DFT results

Task: estimate the r2SCAN+rVV10 result for the reaction Hthd → thd* + H* (by O-H scission; Hthd = 2,2,6,6-tetramethyl-3,5-heptanedione (enol)) on Ru(0001) (clean surface) (supercell area of 1.57 nm²) (remark: not checked against measurements).
Answer: ΔE_rxn (separated reactants → adsorbed products, surface annealed) -3.04 eV

Task: estimate the HSE06-D3//r2SCAN+rVV10 result for SiMe3(NEt2) adsorbed on bare Cu2O(111) (molecular adsorbate, areal density 0.81 nm⁻²) (remark: not checked against measurements; the surface is metastable, as it has a lower form).
Answer: adsorption energy (negative if bound) -1.69 eV

Task: estimate the RPBE result for the Ir adatom on fcc Ir(110) (ideal cut) (remark: the same calculation in r2SCAN missed its lab check).
Answer: migration barrier parallel to [-110] 0.92 eV, E_f + E_m for diffusion parallel to [-110] 1.47 eV, energy barrier to migration at right angles to [-110] 0.92 eV and defect formation energy plus migration barrier across [-110] 1.47 eV

Task: estimate the RPBE on r2SCAN+rVV10 geometries result for a shorted capacitor of wurtzite AlN (0001) between Mo-ended MoN(0001) electrodes (8 cation planes thick, NiAs-type MoN strained to fit the film, abrupt single-domain model) (remark: not checked against measurements).
Answer: electric field across the film thickness (negative when opposing the polarisation) 3.7 MV/cm